DFT results

- CaLu2O4 (space group Fd-3m): B3PW91 calculated largest eigenvalue gap in the neighborhood of the Fermi level 5.768 eV, calculated ε(lowest unoccupied) − ε(highest occupied) 5.768 eV
- Hf₂AlSi₂ (space group Immm, no. 71), (1 0 0) slab, 9.6 Å film: r2SCAN vacuum work function 4.4 eV
- Au₃In₃Sn (space group R-3, no. 148), (0001) slab, 11.3 Å film: r2SCAN ⟨dNN⟩ 2.779 Å, slab thickness between the outermost nuclei 9.310 Å, minimum nearest-neighbour distance 2.754 Å
- rock-salt PbPo, neutral oxygen at an interstitial site (Oᵢ), 32-atom cell: vdW-DF-cx calculated largest eigenvalue gap in the neighborhood of the Fermi level 0.630 eV, calculated ε(lowest unoccupied) − ε(highest occupied) 0.000 eV
- IrCuZnGa, (100) surface slab, about 10 Å thick, with Au for the outermost Cu: HSE06 calculated E_gap 0.0 eV
- CsVS₂ (space group C2/c, no. 15), (0 0 1) slab, 10.3 Å film: r2SCAN calculated E_gap 0.7 eV
- Sr₂AlGeAs (space group P2₁/m, no. 11): r2SCAN electron band mass 0.41 m_0
- BaSrF2 (space group R-3m): PET-MAD-S 1.6 (machine-learned potential) Hill-averaged shear modulus GH 19.63 GPa, polycrystalline Young's modulus (Hill) 49.74 GPa, C11 62.24 GPa, C12 20.38 GPa, C13 20.64 GPa, C33 73.06 GPa
- RhBO₃ (space group R-3c, no. 167), ruthenium-for-rhodium substitution (Ru_Rh), 1 in 8: mTASK net spin magnetisation per cell 1 μB, largest atomic spin magnetic moment 0.893 μB
- Zr₂MoRh (space group Fm-3m, no. 225): LAK (remark: doubtful) average DOS within approximately ±0.4 eV of the Fermi level 0.786 states/eV per atom
- In₂SeS, two-dimensional (2D) nanosheet: r2SCAN (remark: doubtful: the cell and its end members may not have kept one structure) mixing energy relative to isostructural InSe and InS sheets 2.094 meV per atom
- Ba₂SrReO₆ (space group C2/m, no. 12), neutral barium monovacancy (V_Ba), 30-atom cell: r2SCAN mean outward displacement of first-shell atoms from the defect site 0.224 Å, largest displacement of a host atom 0.313 Å
- Hf₂Zr₂SnS₁₀ (space group C2/m, no. 12): r2SCAN (remark: doubtful: it includes the strain energy of another functional's geometry) E_f -1.5 eV per atom
- Ba₂YS₃ (space group P-3m1, no. 164): HISS calculated E_gap 0.0 eV
- In₄GaAl₂P₇ (space group Imm2, no. 44), neutral aluminum monovacancy (V_Al) (site 1 of 2), 28-atom cell: DD-r2SCANH calculated ε(lowest unoccupied) − ε(highest occupied) 0.000 eV
- WFe₄Al (space group F-43m, no. 216): MGGAC average DOS within approximately ±0.4 eV of the Fermi level 0.547 states/eV per atom, spin polarization P close to the Fermi level 19.41 %, largest atomic spin magnetic moment 2.506 μB